Crystal, Symmetry, Theory, Average volume per atom [A^3/atom]
copper gallium tin selenide (CuGaSnSe4), "I-4, #82", r²SCAN+rVV10, 24.7